Simulation summary

HSE06 on r2SCAN geometries gives an In atom (bonded to 5 O; 3.97 Å from the defect) at an O vacancy (charge +2; the missing O was bonded to 2 Ga and 1 Zn; nearest metals Ga at 2.3 Å, Ga at 2.8 Å, Zn at 3.4 Å and In at 4.0 Å) in low-density amorphous InGaZnO4 (5.24 g/cm³) (remark: such values missed their lab check, which had only other elements; a learned potential made the glass) a C_Q (e²qQ/h) of ¹¹⁵In of 165 MHz.